Simulation summary

- gaseous Mn(OH)(Me-amd)⁺, quintet, cation of: (N,N'-dimethylacetamidinato)(hydroxo)manganese: B2GP-PLYP-D3(BJ)//ωB97X-D3(BJ) electronic energy of the septet relative to the quintet 0.33 eV